Calculated properties

Within LAK with a full core hole on r2SCAN geometries, an O atom (neighbours Zn at 1.90 Å (which has 4 O), Ga at 1.92 Å (4 O), Zn at 2.02 Å (4 O), Zn at 2.04 Å (4 O)) in reduced-density amorphous InGaZnO4 (ρ = 5.24 g cm⁻³) (defect-free, quenched sample 7, 1 eV broadening, energy scale calibrated to ZnO's measured peak) (remark: such values missed their lab check; a learned potential made the glass) is found to have a leading-edge position of the O K-edge XAS at σ_abs = 0.25 Mb of 532.60 eV, an O K-edge XAS centroid (528–548 eV) of 538.64 eV and a X-ray energy at which the O K-edge absorption has its only peak of 535.8 eV.